Simulation summary

crystal, space group, case, functional, remark, result
FeAlPb, "I4mm, No. 107", -, DFT (r2SCAN), doubtful: two programs disagree under PBEsol, polycrystalline P-wave velocity 3.000 km s⁻¹; transverse acoustic velocity v_T in polycrystalline form 1.305 km s⁻¹; θ_D from the mean sound velocity 164.3 K
CoPd3Ge2, "P3m1, No. 156", -, PET-OMat-S (machine-learned potential), -, lowest zone-center optical phonon frequency (negative if imaginary) 46.60 cm⁻¹
AuIn2Bi, "R3m, No. 160", -, r2SCAN+D4, -, calculated electronic band gap 0.00 eV
W3CoNi4, "P4/mmm, No. 123", at the lattice parameters of Fe3CoNi4, SCAN, -, DOS within ~0.2 eV of E_F 0.751 states/eV per atom; DOS spin polarization near E_F -24.55 %; max. atomic spin moment m_s 1.736 μB